Calculations on CuC$_{5}$NH$_{5}$Cl$_{3}$ (P$\bar{1}$) with r2SCAN+rVV10 yield a mean Bader basin volume (N) of 12.7 Å³, a mean Bader basin volume (H) of 4.4 Å³, a mean Bader basin volume (Cu) of 11.4 Å³, a mean Bader basin volume (C) of 10.1 Å³ and a mean Bader basin volume (Cl) of 27.9 Å³.
Calculations on Sc2ZrS (R3m) with r2SCAN yield a mean Bader basin volume (Sc) of 13.8 Å³, a mean Bader basin volume (Zr) of 33.8 Å³ and a mean Bader basin volume (S) of 23.1 Å³.
Calculations on ThCr$_{4}$Al$_{8}$ (I4/mmm) with r2SCAN yield a mean Bader basin volume (Th) of 23.4 Å³, a mean Bader basin volume (Cr) of 16.4 Å³ and a mean Bader basin volume (Al) of 15.7 Å³.
With r2SCAN+rVV10, we obtain for Y$_{4}$GeTe$_{2}$S (P2/m) a mean Bader basin volume (Y) of 16.4 Å³, a mean Bader basin volume (Ge) of 34.4 Å³, a mean Bader basin volume (Te) of 39.6 Å³ and a mean Bader basin volume (S) of 29.2 Å³.
With r2SCAN, we obtain for YbHgSn (P63mc) a mean Bader basin volume (Yb) of 18.2 Å³, a mean Bader basin volume (Hg) of 29.0 Å³ and a mean Bader basin volume (Sn) of 29.9 Å³.
With r2SCAN, we obtain for Ca2Ir2AlSn3 (Cm) a mean Bader basin volume (Ca) of 13.9 Å³, a mean Bader basin volume (Ir) of 29.6 Å³, a mean Bader basin volume (Al) of 11.0 Å³ and a mean Bader basin volume (Sn) of 25.0 Å³.
With r2SCAN+rVV10, we obtain for Y$_{3}$PtTe (P2$_{1}$/m) a mean Bader basin volume (Y) of 19.6 Å³, a mean Bader basin volume (Pt) of 36.7 Å³ and a mean Bader basin volume (Te) of 41.2 Å³.
Calculations on Cs$_{3}$Tm$_{3}$PuS$_{8}$ (R$\bar{3}$m) with r2SCAN+rVV10 yield a mean Bader basin volume (Cs) of 35.9 Å³, a mean Bader basin volume (Tm) of 14.5 Å³, a mean Bader basin volume (Pu) of 18.7 Å³ and a mean Bader basin volume (S) of 32.0 Å³.
With r2SCAN+rVV10, we obtain for Sr$_{2}$Au$_{4}$SnSb$_{3}$ (P$\bar{4}$m2) a mean Bader basin volume (Sr) of 20.4 Å³, a mean Bader basin volume (Au) of 26.7 Å³, a mean Bader basin volume (Sn) of 24.8 Å³ and a mean Bader basin volume (Sb) of 26.6 Å³.
Calculations on C$_{2}$H$_{8}$Cl$_{2}$N$_{4}$NiS$_{2}$ (Cc) with r2SCAN+rVV10 yield a mean Bader basin volume (Ni) of 12.8 Å³, a mean Bader basin volume (C) of 6.2 Å³, a mean Bader basin volume (N) of 16.0 Å³, a mean Bader basin volume (H) of 3.2 Å³, a mean Bader basin volume (S) of 28.0 Å³ and a mean Bader basin volume (Cl) of 31.5 Å³.
Calculations on Ti6CuP2 (P-62m) with r2SCAN yield a mean Bader basin volume (Ti) of 11.8 Å³, a mean Bader basin volume (Cu) of 20.0 Å³ and a mean Bader basin volume (P) of 22.0 Å³.
With r2SCAN, we obtain for Sc$_{4}$MgAgIn$_{2}$ (R$\bar{3}$m) a mean Bader basin volume (Sc) of 13.6 Å³, a mean Bader basin volume (Mg) of 10.7 Å³, a mean Bader basin volume (Ag) of 29.1 Å³ and a mean Bader basin volume (In) of 40.1 Å³.
With r2SCAN, we obtain for EuRh$_{2}$As$_{2}$ (I4/mmm) a mean Bader basin volume (Eu) of 20.1 Å³, a mean Bader basin volume (Rh) of 17.6 Å³ and a mean Bader basin volume (As) of 20.2 Å³.
With r2SCAN+rVV10, we obtain for C$_{12}$H$_{12}$CoN$_{10}$O$_{2}$ (P2$_{1}$/c) a mean Bader basin volume (Co) of 9.3 Å³, a mean Bader basin volume (C) of 9.8 Å³, a mean Bader basin volume (O) of 17.5 Å³, a mean Bader basin volume (N) of 12.7 Å³ and a mean Bader basin volume (H) of 4.9 Å³.
With r2SCAN, we obtain for Mg$_{2}$IrPd (Fm$\bar{3}$m) a mean Bader basin volume (Mg) of 5.1 Å³, a mean Bader basin volume (Ir) of 27.9 Å³ and a mean Bader basin volume (Pd) of 22.2 Å³.
Calculations on Cs2BaThS4 (P2/m) with r2SCAN+rVV10 yield a mean Bader basin volume (Cs) of 39.1 Å³, a mean Bader basin volume (Ba) of 27.2 Å³, a mean Bader basin volume (Th) of 21.8 Å³ and a mean Bader basin volume (S) of 35.7 Å³.
Calculations on Na$_{3}$MnCl$_{6}$ (P2$_{1}$/c) with r2SCAN+U yield a mean Bader basin volume (Na) of 9.6 Å³, a mean Bader basin volume (Mn) of 9.6 Å³ and a mean Bader basin volume (Cl) of 31.6 Å³.
With r2SCAN, we obtain for Nb$_{3}$Cr$_{2}$Ru (P4/mmm) a mean Bader basin volume (Nb) of 14.9 Å³, a mean Bader basin volume (Cr) of 13.8 Å³ and a mean Bader basin volume (Ru) of 18.6 Å³.
With r2SCAN+rVV10, we obtain for CoBi$_{3}$ (P2$_{1}$/c) a mean Bader basin volume (Co) of 12.9 Å³ and a mean Bader basin volume (Bi) of 30.7 Å³.
With r2SCAN, we obtain for SrZn$_{2}$InGe (I4mm) a mean Bader basin volume (Sr) of 19.8 Å³, a mean Bader basin volume (Zn) of 18.6 Å³, a mean Bader basin volume (In) of 27.3 Å³ and a mean Bader basin volume (Ge) of 26.2 Å³.
With r2SCAN, we obtain for CsMoHP$_{2}$O$_{9}$ (P2$_{1}$/c) a mean Bader basin volume (Cs) of 37.8 Å³, a mean Bader basin volume (Mo) of 9.1 Å³, a mean Bader basin volume (H) of 1.2 Å³, a mean Bader basin volume (P) of 2.9 Å³ and a mean Bader basin volume (O) of 17.1 Å³.
With r2SCAN+U+rVV10, we obtain for Ni(UO$_{2}$)$_{2}$(PO$_{4}$)$_{2}$·12H$_{2}$O (P$\bar{1}$) a mean Bader basin volume (Ni) of 9.0 Å³, a mean Bader basin volume (U) of 14.9 Å³, a mean Bader basin volume (H) of 1.8 Å³, a mean Bader basin volume (P) of 2.8 Å³ and a mean Bader basin volume (O) of 17.3 Å³.
Calculations on GeBrF (P21/m) with r2SCAN+rVV10 yield a mean Bader basin volume (Ge) of 19.4 Å³, a mean Bader basin volume (Br) of 34.3 Å³ and a mean Bader basin volume (F) of 15.1 Å³.
With r2SCAN+rVV10, we obtain for GaBr$_{2}$F (Pnna) a mean Bader basin volume (Ga) of 11.3 Å³, a mean Bader basin volume (Br) of 41.3 Å³ and a mean Bader basin volume (F) of 14.7 Å³.
With r2SCAN, we obtain for SrLaMg$_{2}$ (Fm$\bar{3}$m) a mean Bader basin volume (Sr) of 23.5 Å³, a mean Bader basin volume (La) of 36.9 Å³ and a mean Bader basin volume (Mg) of 37.9 Å³.
Calculations on NaMnInBr$_{4}$ (P2$_{1}$/m) with r2SCAN+U+rVV10 yield a mean Bader basin volume (Na) of 10.4 Å³, a mean Bader basin volume (Mn) of 14.2 Å³, a mean Bader basin volume (In) of 31.0 Å³ and a mean Bader basin volume (Br) of 39.9 Å³.
With r2SCAN, we obtain for CaYRh4Sn2 (P-6m2) a mean Bader basin volume (Ca) of 13.4 Å³, a mean Bader basin volume (Y) of 14.7 Å³, a mean Bader basin volume (Rh) of 21.8 Å³ and a mean Bader basin volume (Sn) of 21.3 Å³.
Calculations on C12H14N2O2S2 (P-1) with r2SCAN+rVV10 yield a mean Bader basin volume (C) of 9.0 Å³, a mean Bader basin volume (H) of 5.9 Å³, a mean Bader basin volume (O) of 15.7 Å³, a mean Bader basin volume (N) of 13.4 Å³ and a mean Bader basin volume (S) of 29.0 Å³.
With r2SCAN, we obtain for Y3Zn2In3 (Cmcm) a mean Bader basin volume (Y) of 18.3 Å³, a mean Bader basin volume (Zn) of 22.1 Å³ and a mean Bader basin volume (In) of 30.6 Å³.
With r2SCAN+U+rVV10, we obtain for Cs$_{3}$Fe$_{2}$Cl$_{8}$ (C2/m) a mean Bader basin volume (Cs) of 37.9 Å³, a mean Bader basin volume (Fe) of 12.1 Å³ and a mean Bader basin volume (Cl) of 34.8 Å³.
With r2SCAN, we obtain for BaRh2Al9 (P6/mmm) a mean Bader basin volume (Ba) of 27.9 Å³, a mean Bader basin volume (Rh) of 39.3 Å³ and a mean Bader basin volume (Al) of 13.7 Å³.
With r2SCAN, we obtain for Ca2LaMg (P4mm) a mean Bader basin volume (Ca) of 27.3 Å³, a mean Bader basin volume (La) of 50.0 Å³ and a mean Bader basin volume (Mg) of 44.2 Å³.